* KTeF6 (space group #166): hybrid DFT (HSE06) largest sphere-integrated Te moment magnitude 0.15 μB, largest sphere-integrated F moment magnitude 0.12 μB
* Li8Ta2O9 (space group #2), point defect W_Ta, site 2i at 0.24 0.13 0.64: r2SCAN with HSE06 band edges zero-phonon line energy E_ZPL for capture of a hole by the defect with charge 0 4.30 eV
* Rh2MnIn (space group Fm-3m): r2SCAN + SOC anisotropy constant K -0.11 MJ/m³, MAE -0.042 meV per magnetic atom
* EuIrGe3 (space group #107): r2SCAN+U Weiss temperature θ_W -23 K
* Ni5Pt2Cu (space group #139): r2SCAN + SOC orbital moment of Pt for c-axis magnetisation 0.079 μB, Pt orbital magnetic moment (spin quantization axis along [110]) 0.113 μB
* CaPtIn4 (space group #63): DFT (r2SCAN) principal component of the electric field gradient at the platinum site 4.87 ×10²¹ V/m², EFG asymmetry parameter η at the Pt site 0.16
* cubic AlSb(111)B with a hexagonal AuSn(0001) overlayer: r2SCAN+rVV10 potential step due to the interface dipole 0.07 eV
* GaCr3VSe8 (space group #160): r2SCAN + SOC orbital moment of Cr for c-axis magnetisation -0.002 μB, orbital moment of Cr for a-axis magnetisation -0.004 μB
* CdO (space group #160): HSE06 + SOC undoped Seebeck coefficient at 600 K -720 μV/K, undoped Seebeck coefficient at 900 K -474 μV/K
* Y3Co2Sn4 (space group #12): DFT (r2SCAN) Weiss temperature θ_W -169 K
* FePdPt14 (space group #38): r2SCAN + SOC orbital moment of Fe for c-axis magnetisation 0.070 μB, orbital moment of Pd for c-axis magnetisation -0.006 μB, orbital moment μ_L of Fe for b-axis magnetisation 0.069 μB, orbital moment μ_L of Pd for b-axis magnetisation -0.020 μB
* Mg8AuGa2 (space group Immm), 197Au Mössbauer spectrum: DFT (r2SCAN) ΔE_Q(Au) -0.83 mm/s, principal component of the electric field gradient at the gold site -7.39 ×10²¹ V/m², EFG asymmetry parameter η at the Au site 0.63
* Cr2RhPt9 (space group #123): r2SCAN + SOC anisotropy constant K -1.48 MJ/m³, MAE -0.83 meV per magnetic atom
* Cs4RbAu2H (space group #12): DFT (r2SCAN) magnitude of the Au quadrupole coupling constant 67.2 MHz, highest ν_NQR(Au) 33.7 MHz
* Ca3SiO (space group #74), point defect N_O, in the growth that favours it most: r2SCAN with HSE06 band edges (remark: Its formation energy is below zero at every Fermi level, so either the crystal takes up this defect in bulk, or a competing phase that would limit it isn't listed) defect formation energy of the 0 charge state for E_F at the valence band edge -0.14 eV, defect formation energy of the -1 charge state for E_F at the valence band edge -0.14 eV
* Ba2AuIn3Al4 (space group #115): DFT (r2SCAN) principal component of the electric field gradient at the gold site -11.3 ×10²¹ V/m², EFG asymmetry parameter η at the Au site 0.00